First-principles data

1. clean Cu(111), bis(N,N'-diisopropylacetamidinato)manganese adsorbed, slab cell with a surface area of 1.48 nm²: r²SCAN+rVV10 (remark: crowded by its periodic images; the adsorbed molecule has a nearly broken bond) minimum N(molecule)–Cu(surface) distance 2.01 Å, minimum Mn(molecule)–Cu(surface) distance 2.54 Å, adsorption-induced elongation of the molecule's longest-stretched Mn-N bond 68 %, net Bader charge on the adsorbed molecule -0.02 e